{"formula": "monoclinic hafnia", "sg": "P21/c, monoclinic", "case": "pair made of a native O interstitial and a native O interstitial, charge -1, spin 1/2, about C1 symmetry", "xc": "PBEsol on HSE06 geometries", "remark": "this charge is never the stable one", "net spin on all the Hf atoms [electrons]": -0.02, "net spin on all the O atoms [electrons]": 1.02}
{"formula": "3C-SiC", "sg": "F-43m", "case": "Br on C's site, charge +3, no free-carrier scattering, 1e20 defects/cm³", "xc": "PBEsol (partly with r2SCAN force constants) + T-matrix and Boltzmann transport", "remark": "the same calculation in r2SCAN missed its lab check on dopants that give free carriers; the defect's scattering is probably a little low; may not be converged in the phonon mesh; from a small supercell, whose images affect the defect strongly", "lattice thermal conductivity at 200 K [W/(m K)]": 258, "lattice thermal conductivity at 400 K [W/(m K)]": 145, "lattice thermal conductivity at 600 K [W/(m K)]": 104}
{"formula": "a free-standing (100) film of 6 cation layers cut from monoclinic (P21/c) Hf0.5Zr0.5O2", "case": "Hf and Zr in alternate planes, at -1.5% biaxial strain, bare", "xc": "HSE06 on r2SCAN+rVV10 geometries", "remark": "not checked against measurements; the k-mesh can miss a band edge", "ionisation energy (mean of both faces) [eV]": 8.26, "electron affinity (mean of both faces) [eV]": 3.04, "calculated band gap (counting any surface states) [eV]": 5.2}
{"formula": "[In(C3H2O4)(OH)(H2O)3] (solvent: water)", "case": "octahedral, singlet, ligand bound by 2 carboxyl O; ligand, in any protonation state: malonate", "xc": "ωB97M-V/SMD//B3LYP-D4 with no outer waters", "Wiberg bond order from In to the ligand's carboxyl O": 0.38, "Wiberg bond order from In to hydroxide": 0.60, "Wiberg bond order from In to water": 0.26}